Calculated properties

- amorphous InGaZnO4 with 6.9 OH per nm², band of the bend of OH bonded to Ga and In (mixed with the bend of OH bonded to Ga; the lower in wavenumber of 2 such; one mode per cell) at the reacting site after the step O-AlCl2* + H2O → O-AlCl(OH)* + HCl (earlier: AlCl3 monomer binds at O-H and loses Cl as HCl), 1.2 nm² cell: GGA-PBEsol (remark: not checked against measurements; one small patch, and a learned potential made the glass; the product may have lower forms; rough, from few k-points) IR band intensity per simulation cell (sum over both field directions parallel to the surface) 65 km/mol
- AlN(0001), with three F for every four top Al atoms, surface F atom (bonded to Al; accepting an H bond from O; level with the adsorbate-free surface's top heavy atom) beside intact adsorbed acetic acid, coverage 1.00 per nm²: PBEsol ΔSCF on r2SCAN+rVV10 geometries (remark: its lab check passed, but had no case like this; the slab has an unscreened polarization field; the slab's own field lowers the top's lines by roughly 0.55 eV against the substrate's; a bond of the surface opens) F 1s core-level binding energy (CLBE, from the surface's pre-adsorption vacuum level, aligned to one measured peak) 691.59 eV
- thermally driven ALD of NiAl on (100)-oriented, Al-terminated NiAl with Ni(MeNC(Me)NMe)2 pulsed first, AlI3 second and H2 third, doses: 10 Pa for 2 s then 100 Pa for 10 s then 100 Pa for 10 s, with 5 s purges, Me-amd: N,N'-dimethylacetamidinate: a mean-field microkinetic model on RPBE//rev-vdW-DF2 (worse than guessing on published processes) (remark: this model missed its lab check; growth from the precursor alone may be false; the precursor already loosens a ligand as it lands; the model has no sink for the precursor's carbon, so any that stays limits growth; unlimited, CVD-like growth from an endless supply of gas, off the film's composition, with solid C favoured) net growth per cycle (GPC) of Al at 100 °C 0.00 atoms/nm², net growth per cycle (GPC) of Ni at 100 °C 4.9 atoms/nm²
- hydrogenated amorphous silicon, with 10% H (modelled as H12Si108), reaction Si-Si + HCl → Si-Cl + H-Si of one molecule with one Si-Si bond, at one 2.41 Å bond picked as typical, with the attacked Si bonded to 4 Si, and the leaving Si to 4 Si at angles of 90°, 107° and 118° to the bond: r2SCAN+rVV10 (remark: a learned potential made the glass; other bonds change too; some cells of the glass have a lower form; the highest of 2 saddles) ZPE correction to the barrier measured from the separated reactants (free gas and empty glass) -0.07 eV
- gas-phase reaction of the iridium amidinate complex Ir(Me-amd)(CO)2 with OH to form Ir(CH3NC(CH2)NCH3)(CO)2 and H2O, Me-amd: N,N'-dimethylacetamidinate: transition-state theory with Eckart tunneling on ωB97M-V//ωB97X-D3(BJ) (remark: not checked against measurements; overstated, as the saddle lies below the reactants) log₁₀ of the rate coefficient in cm³ molecule⁻¹ s⁻¹ at 100 °C in the high-pressure limit -11.9, log₁₀ of the rate coefficient in cm³ molecule⁻¹ s⁻¹ at 200 °C in the high-pressure limit -12.4, log₁₀ of the rate coefficient in cm³ molecule⁻¹ s⁻¹ at 300 °C in the high-pressure limit -12.7, log₁₀ of the rate coefficient in cm³ molecule⁻¹ s⁻¹ at 400 °C in the high-pressure limit -12.9
- hydroxylated monoclinic ZrO2 (001) facet with 7.5 μ-OH groups per nm², Hf atom (in C6H16HfN2; bonded to 2 N, and to 3 O of the surface) of the adsorbed product of the step O-H* + O-Hf(NEtMe)3* → (O)2Hf(NEtMe)2* + HNEtMe (earlier: Hf(NEtMe)4 binds at O-H and loses NEtMe as HNEtMe), surface coverage 0.93 nm⁻²: HSE06 ΔSCF on r2SCAN+rVV10 geometries (remark: not checked against measurements; the product may have lower forms; less sure for a transition metal in a compound) Hf 4f7/2 XPS chemical shift vs. Hf bonded to 4 N in TEMAHf vapor 0.56 eV
- gas-phase ligand exchange Ti(N(CH3)2)2Cl2 + AlH3 → TiH(N(CH3)2)2Cl + AlH2Cl: PW6B95-D3(BJ) on a saddle from the learned potential OrbMol-v2 (remark: not checked against measurements; DFT didn't confirm this saddle) saddle-point electronic energy relative to the reactant asymptote on the singlet PES (step 1 of 2) -80.3 kJ mol⁻¹
- the reaction N2H4* → NH2NH* + H* on Rh(111) precovered with 1.9 (MeCp) per nm², 1.57 nm² cell: optB88-vdW//rev-vdW-DF2 (remark: the same calculation in rev-vdW-DF2 missed its lab check on clean surfaces' barriers; the clean surface's cell may differ in width) TS energy shift, covered minus clean surface, gas-referenced 0.27 eV
- an extra F atom in amorphous Ru72B28, in one cell, at the highest saddle of the easiest endless path, with nearby atoms Ru 2.06, Ru 2.08, Ru 2.08, Ru 2.14, Ru 2.60 Å away, without zero-point energy: r²SCAN (remark: not checked against measurements; a most stable site has a host atom moved to another place, and a lower one may have been missed; for H in metallic glasses such barriers are mostly above the measured ones; a learned potential made the glass) diffusion energy barrier 1.87 eV
- 4H-SiC, complex of a substitutional As impurity at the Si site and a substitutional Cl impurity at the C site (As_{Si}–Cl_{C}), 4H polytype, charge +1, spin 1/2, on the hexagonal site of C and the hexagonal site of Si, about Cs symmetry, nucleus: Cl with 3 Si at 2.20 to 2.45 Å, part of the defect, 2.45 Å from the atom with the most spin: HSE ³⁵Cl NQCC 23.2 MHz, asymmetry parameter η 0.68, ∫(ρ↑ − ρ↓) dV over the atom's Voronoi cell 0.022 electrons, spin-up minus spin-down s occupation in the atom's PAW sphere 0.007 electrons, atomic p spin population ρ_p (PAW sphere) 0.005 electrons, d-orbital spin population in the atom's PAW sphere 0.003 electrons
- SiH3CH3* → CH3* + SiH3* on tetragonal WSi2(112) (Si-terminated) with 18.5 W/nm² preadsorbed, simulation cell of 1.24 nm² in the surface plane: rev-vdW-DF2 (remark: not checked against measurements; an adsorbed state may be short-lived; it may split as it lands; the layer is metastable) ΔE_rxn (species adsorbed separately) -0.93 eV
- Ta(NtBu)(NEt2)3 adsorbed on fluorinated β-Ga2O3(010), with 2.9 terminal F and 8.7 bridging F per nm², intact molecule, surface coverage 0.49 nm^-2: rev-vdW-DF2//r2SCAN+rVV10 (remark: not checked against measurements; the surface is metastable, as it has a lower form) binding energy to the surface (negative if bound) -2.55 eV
- gas-phase ion-pair formation e⁻ + P(NH2)(NHtBu)2 → P(NHtBu)2⁺ + NH2⁻ + e⁻: B2GP-PLYP-D3(BJ)//ωB97X-D3(BJ) (remark: not checked against measurements) thermochemical threshold at 0 K 7.81 eV
- amorphous Si3N4 with 4.3 NH2/nm² and 4.3 NH/nm², band of the rock of CH3 bonded to Si (the highest in wavenumber of 4 such; 3 modes per cell) at the reacting site after the step N-H* + SiMe3(NMe2) → N-SiMe3* + HNMe2, lateral cell size 1.2 nm²: r2SCAN+rVV10 (remark: one small patch, and a learned potential made the glass; the product may have lower forms) share of the assigned vibration in the band 63 %
- (110) facet of ZnF2, top Zn atom (originally bonded to 5 F) carrying 2 OH (the surface has 2 F fewer), lateral cell area of 1.65 nm²: r2SCAN+rVV10 atomic charge of Zn from Bader analysis 1.45 e, Q_Bader(ligands, total) -1.23 e, displacement of the Zn atom away from the surface 0.07 Å, shortest Zn–surface bond length 1.98 Å, remaining surface coordination of the Zn atom, ligands excluded 3
- amorphous Ga-Zn-O with Ga:Zn = 1:5, O atom (bonded to 4 Zn; 3.55 Å from the defect) at an O vacancy (charge 0; the missing O was bonded to 4 Zn; nearest metals Zn at 1.5 Å, Zn at 1.7 Å, Zn at 2.4 Å, Zn at 2.9 Å and Zn at 3.0 Å): r²SCAN (remark: such values missed their lab check; a learned potential made the glass; includes a lasting rearrangement of the glass) ¹⁷O quadrupole coupling C_Q (eQV_zz/h) -1.78 MHz, electric field gradient asymmetry parameter 0.44
- DB_Si (back-bonded to 1 Ge + 1 O + 1 Si) in the near-interface region of SiO2/Si0.5Ge0.5(001) with Si0.5Ge0.5 strained in plane to Si, 0.7 Å into the Si0.5Ge0.5 from interface 2, total charge 0, reaction: Si• + H2 → Si-H + H: r2SCAN+rVV10 (remark: one path at one site in one model; the same calculation in HSE06 missed its lab check) reaction energy ΔE_r with non-interacting reactants and non-interacting products 1.29 eV
- Ge(OH)3-GeH3 as a germanium cluster model, Ge-Ge bond oxidized by H2O2(aq) with HCl(aq), 3 further explicit waters, etchant at 1 mol/L, its parts already together, a second alternative to the lowest path found, multistep oxidation: ωB97M-V/C-PCM//B3LYP-D4 (remark: this method missed its lab check; rough, as a constrained structure stands in for a saddle; probably too high, as this functional overestimates saddles with a long O-O bond; ωB97M-V's barriers for Ge and SiGe are far above those from measured etch rates) activation free energy at 25 °C (largest rise from the reactants or any earlier minimum) 118.6 kJ mol⁻¹
- a single Pd adatom at a B step (with a triangular microfacet) of Pd(111): transition-state theory on PBEsol (remark: the same calculation in r2SCAN+rVV10 missed its lab check on barriers; the program warned about an electronic state) step-down hop rate per path at 25 °C 3.6 s⁻¹, step-down hop rate per path at 100 °C 820 s⁻¹, step-down hop rate per path at 250 °C 410000 s⁻¹, step-down hop rate per path at 400 °C 1.3e+07 s⁻¹
- amorphous mixed oxide of indium, gallium and zinc in the atomic proportions 3:2:1, O atom (neighbours Ga at 1.80 Å (which has 4 O), Ga at 1.89 Å (3 O), Zn at 1.94 Å (4 O); 3.0 Å from the defect) at an O vacancy (charge 0; the missing O was bonded to 1 In, 1 Ga and 1 Zn; nearest metals Zn at 1.5 Å, Ga at 1.7 Å, In at 2.5 Å, In at 3.1 Å and Ga at 3.4 Å): r²SCAN (remark: not checked against measurements; a learned potential made the glass; with the core hole its sign may differ) initial-state chemical shift of the O 1s binding energy from its mean in the defect-free film -0.05 eV, O 1s binding energy shift in the initial-state approximation, relative to the same atom without the defect -0.18 eV
- Si3H8* → SiH3SiHSiH3* + H* on CoSi(100) (Co/Si-terminated) with 2.6 nm⁻² of preadsorbed acetylacetonate, 1.56 nm² cell, acac: acetylacetonate: harmonic transition-state theory on RPBE//rev-vdW-DF2 log10 of the reverse rate constant in s⁻¹ at 300 °C, per site at unit coverages 11.3, log10 γ (reaction probability per gas-phase collision with the surface, no blocking by the layer, 300 °C) -6.0
- 3-atom Pd cluster on θ-TaN(0001) terminated by one monolayer of NH in the next N positions, lowest-energy geometry found, no chemical reaction with the support: r2SCAN+rVV10 (remark: this method missed its lab check; the program warned about an electronic state; the slab's magnetism may be an artefact; an idealized termination) −E_form per atom of the adsorbed cluster, relative to isolated adatoms (positive = stable) 0.69 eV, mean adsorption energy per atom relative to free atoms (positive = exothermic) 2.06 eV
- amorphous SiO2 with 4.1 nm⁻² Si-CH3, one impact of a neutral 15 eV Ar atom, incident normal to the surface, aimed at a point 0.1 Å from the highest Si atom, on a line 1.28 Å from H 1.7 Å above the top and 1.40 Å from C 0.8 Å above the top, slab at 0 K, depths below the host's highest atom, with negative values above it: r2SCAN molecular dynamics (remark: one trajectory, not a mean; a learned potential made the glass) projectile depth at 46.3 fs -1.18 Å, projectile depth at 68.8 fs -1.32 Å, projectile depth at 86.8 fs -1.83 Å, projectile depth at 104.5 fs -2.35 Å, projectile depth at 139 fs -3.37 Å, projectile depth at 155.5 fs -3.87 Å
- amorphous In-Ga-Zn oxide (In:Ga:Zn = 5:1:3), In atom (bonded to 6 O; 3.49 Å from the defect) at an O vacancy (charge 0; the missing O was bonded to 1 In, 1 Ga and 1 Zn; nearest metals Ga at 1.4 Å, Zn at 1.6 Å, In at 2.1 Å, Zn at 3.3 Å and Zn at 3.4 Å): HSE06 on r2SCAN geometries (remark: such values missed their lab check, which had only other elements; a learned potential made the glass) nuclear quadrupole interaction constant C_Q(¹¹⁵In) 129 MHz